Calculated properties

Crystal & Space group & System & Functional & Remark & Result \\
\hline
Pnma IrGe(011)/Pm-3m HoHg(100) interface, fit 2 & - & - & r2SCAN+rVV10 & - & ideal work of separation 3.92 J/m²; shortest interfacial contact distance 2.74 Å; Φ(IrGe) − Φ(HoHg) 1.41 eV \\
P63/mmc Os(0001) on Fm-3m BaSe(100) & - & - & r2SCAN+rVV10 & - & shortest interfacial contact distance 2.64 Å; interfacial dipole 3.11 eV \\
Imma magnesium heptaboride (011)/C2/m AlWO₄(20-1) interface & - & - & r2SCAN+rVV10 & - & ideal work of separation 1.93 J/m²; shortest interfacial contact distance 1.45 Å; interfacial dipole -1.14 eV \\
Cu₂InGaTe₄ & I-4 & - & DFT-r2SCAN & - & bulk modulus K 52 GPa \\
Cc Cu2SnS3(010) on Pm-3m SrTiO3(110) & - & - & r2SCAN+rVV10 with HSE06 band edges & - & E_v(Cu₂SnS₃) - E_v(SrTiO₃) 2.68 eV; E_c(Cu₂SnS₃) - E_c(SrTiO₃) -0.0500 eV \\
P6₃/mmc tungsten disulfide (0001)/F-43m gallium nitride (110) interface, fit 3 & - & - & r2SCAN+rVV10 & - & ideal work of separation 0.371 J/m²; shortest interfacial contact distance 3.02 Å; interfacial dipole -0.166 eV \\
Im-3m lithium(110)/Pm-3m Ca₃SnO(110) interface & - & - & r2SCAN+rVV10 & this method failed a lab check: work of separation & ideal work of separation 1.12 J/m² \\
Hf₃V–a-Al₂O₃ interface & - & - & DFT-r2SCAN & a learned potential made the glass & work function of the separated electrode 3.53 eV; work of adhesion W_ad for rigid separation 4.25 J/m² \\
L12 Cu₃Au & Pm-3m & (110) surface plane & DFT-r2SCAN & - & γ_surf 1.54 J/m² \\
P-6m2 MoP(10-10) on P21 HfZrO4(001) [ferroelectric hafnia (100)], fit 2 & - & - & r2SCAN+rVV10 & - & shortest interfacial contact distance 1.67 Å; interfacial dipole 0.897 eV \\
P63/mmc NbSe2(0001) on P63/mmc MoTe2(0001) & - & - & r2SCAN+rVV10 & - & shortest interfacial contact distance 3.74 Å; interfacial dipole 0.929 eV \\
Fm-3m tantalum carbide (100)/Fm-3m yttrium phosphide (100) interface & - & - & r2SCAN+rVV10 & - & ideal work of separation 1.11 J/m²; shortest interfacial contact distance 2.62 Å; Φ(TaC) − Φ(YP) -0.429 eV \\
P4/mbm V3B2(110) on P63/mmc Mg(10-10), fit 4 & - & - & r2SCAN+rVV10 & - & ideal work of separation 2.87 J/m²; shortest interfacial contact distance 2.29 Å; Φ(V₃B₂) − Φ(Mg) 1.66 eV \\
Pm-3m ScPt(110)/Fm-3m scandium arsenide (100) interface & - & - & r2SCAN+rVV10 & - & ideal work of separation 1.68 J/m²; shortest interfacial contact distance 2.58 Å; Φ(ScPt) − Φ(ScAs) -0.648 eV \\
R-3m potassium lanthanum sulfide (10-11)/R-3m yttrium oxyfluoride (0001) interface, fit 3 & - & - & r2SCAN+rVV10 & - & ideal work of separation 0.308 J/m²; shortest interfacial contact distance 2.56 Å; interfacial dipole -0.454 eV \\
Pa-3 magnesium ditelluride (100)/Fm-3m potassium bromide (100) interface & - & - & r2SCAN+rVV10 & - & ideal work of separation 0.186 J/m²; shortest interfacial contact distance 3.61 Å; interfacial dipole 0.545 eV \\